First-principles data

crystal	space group	functional	remark	electron thermal conductivity ke at 300 K (WF law) [W m-1 K-1]	Pugh's ratio B/G	vl [km/s]	speed of sound (transverse waves) [km/s]	average speed of sound [km/s]	TD [K]	κph,min [W m-1 K-1]	experimental value
Ta4Nb3W	P4/mmm	r2SCAN	metallic, and in good metals electrons carry most of the heat	43	3.85	4.43	1.94	2.19	251	0.68	-
413 MAX phase AlTi4N3	-	r2SCAN	metallic, and in good metals electrons carry most of the heat	16	1.30	9.47	5.83	6.44	855	2.3	longitudinal speed of sound 8685 m/s (413 MAX phase), transverse speed of sound 5201 m/s (413 MAX phase), Debye temperature 506 °C (calorimetric, adiabatic calorimetry)